{"formula": "KMnBr3", "sg": "Pnma, orthorhombic", "xc": "r2SCAN+U+rVV10", "calculated VBM–CBM gap [eV]": 3.99}